4H-SiC (P63mc), Ge on Si's site next to N on C's site, 4H polytype, charge +1, on the Si site with 4 C at 1.89 to 1.90 Å and the C site with 4 Si at 1.88 to 1.90 Å by DFT (r2SCAN) (remark: such values missed their lab check) => Si 2p binding-energy shift from the defect-free crystal in the initial-state approximation (average of 3 atoms 2.4 Å from the defect center) 1.00 eV, C 1s binding-energy shift from the defect-free crystal in the initial-state approximation (average of 3 atoms 2.4 Å from the defect center) 0.67 eV, C 1s binding-energy shift from the defect-free crystal in the initial-state approximation (average of 6 atoms 3.2 Å from the defect center) 0.50 eV, C 1s binding-energy shift from the defect-free crystal in the initial-state approximation (average of 3 atoms 3.9 Å from the defect center) 0.44 eV